DFT results

amorphous Ta<sub>0.44</sub>Si<sub>0.24</sub>Al<sub>0.19</sub>Sc<sub>0.13</sub>O<sub>2.06</sub> by HSE (remark: a learned potential made the glass) => computed E<sub>gap</sub> (incl. tail states) 4.968 eV
amorphous silicon aluminum scandium oxynitride (Si<sub>0.84</sub>Al<sub>0.1</sub>Sc<sub>0.06</sub>O<sub>1.672</sub>N<sub>0.165</sub>) by r²SCAN (remark: a learned potential made the glass) => computed E<sub>gap</sub> (incl. tail states) 4.000 eV
amorphous Si74Y21Ta5 oxide by HSE (remark: a learned potential made the glass) => computed E<sub>gap</sub> (incl. tail states) 5.367 eV
amorphous Si<sub>0.91</sub>Sc<sub>0.09</sub>O<sub>1.96</sub> by HSE (remark: a learned potential made the glass) => computed E<sub>gap</sub> (incl. tail states) 6.225 eV